First-principles data

[SCAN+rVV10] Cd5SSe4 [I-4m2], (100) surface, 6.4 Å film (remark: doubtful: it includes the strain energy of another functional's geometry): surface energy = 0.49 J m⁻²
[vdW-DF3-opt2] IrRhAl4 [No. 12], (0 1 0) surface, film 5.4 angstroms in thickness (remark: doubtful: it includes the strain energy of another functional's geometry): surface energy = 2.39 J m⁻²